Simulation summary

Sr replacing In (SrIn) in a-InGaZnO₄ (site-averaged) was studied in DFT-HSE06 (remark: this method missed its lab check; a learned potential made the glass), where its vertical level above valence band (charge 0 to -1) equals 2.35 eV and its vertical level below conduction band (charge 0 to -1) equals 0.38 eV.
amorphous Al67Y33 oxide was studied in r2SCAN+rVV10 (remark: a learned potential made the glass), where its electronic dielectric constant equals 3.18 and its static dielectric constant equals 12.3.